Computed values

crystal & theory & remark & free-atom-referenced adsorption energy once the atom has entered or restructured the surface [eV] \\
\hline
one adsorbed Zr atom on an Rh(110) substrate & PBEsol & the same calculation in r2SCAN+rVV10 missed its lab check on metal adatoms; one such structure, met by chance & -9.047 \\
a single W adatom on θ-TaN(0001), with a full layer of NH in the places of the next N & rev-vdW-DF2 & the same calculation in r2SCAN+rVV10 missed its lab check on metal adatoms; an idealized termination; one such structure, met by chance & -7.979 \\
single Co adatom on the Al(111) surface whose outermost layer is one-quarter Ta & r2SCAN+rVV10 & this method missed its lab check on metal adatoms; functionals disagree on its spin; the added element's arrangement is assumed; one such structure, met by chance & -4.433 \\
isolated Cu adatom on the clean p(2×2) buckled-dimer Si(100) surface & r2SCAN+rVV10 & this method missed its lab check on metal adatoms; may depend on the cell and k-mesh; one such structure, met by chance & -3.735 \\
one Ru atom coadsorbed with 0.25 monolayer of O on Ir(111) & r2SCAN+rVV10 & this method missed its lab check on metal adatoms; a lower site may have been missed; the added element's arrangement is assumed; one such structure, met by chance & -5.907 \\
single adatom of W at a step of type A (square microfacet) on Zr(0001) & PBEsol & the same calculation in r2SCAN+rVV10 missed its lab check on metal adatoms; one such structure, met by chance & -8.007 \\